First-principles data

formula & system & theory & nearest Al neighbor distance of the F solute [Å] & nearest Ir neighbor distance of the F solute [Å] & Bader charge of the fluorine solute [e] & V$_{Voronoi}$ of the F solute [Å³] \\
\hline
F interstitial at the Σ3 (111)[1$\bar{1}$0] symmetric tilt grain boundary in CsCl-type IrAl & lowest-energy site, one solute atom per 0.62 nm² & DFT (r2SCAN) & 1.78 & 2.31 & -0.90 & 13.1 \\